Calculated properties

According to MACE-MPA-0 (machine-learned potential), AsB2P (P-4m2, No. 115) has a ΔE_mix vs. F-43m BP and F-43m BAs of 6.345 meV per atom.